Computed values

Task: estimate the PBEsol result for MoAs<sub>2</sub> in #36.
Answer: formation energy per atom -0.27 eV atom⁻¹

Task: estimate the PBEsol result for CsKRbBiF<sub>6</sub> in #146.
Answer: compression modulus 25 GPa

Task: estimate the TASK result for Cd3HgSe4 in Cm.
Answer: theoretical bandgap 1.26 eV

Q: What does OFR2 give for MnCuPtAu in #47?
A: The magnetization M is 0.00 Bohr magnetons per atom.